First-principles data

antipolar Pbca Hf0.5Zr0.5O2 (201) slab in vacuum (8 cation layers), indexed on a 10.0 × 5.2 × 5.1 Å cell, Hf and Zr in alternate planes, with 6 H2O taken up on each face per 75 Å² cell by r2SCAN+rVV10 (remark: not checked against measurements; some molecules are loosely bound and turn easily; sensitive to the arrangement of H) => effective CN in cation plane 1, counted from the surface of higher vacuum energy 6.3, effective CN in cation plane 2, counted from the surface of higher vacuum energy 6.9, effective CN in cation plane 3, counted from the surface of higher vacuum energy 6.8, effective CN in cation plane 4, counted from the surface of higher vacuum energy 6.8, effective CN in cation plane 5, counted from the surface of higher vacuum energy 6.8, effective CN in cation plane 6, counted from the surface of higher vacuum energy 6.8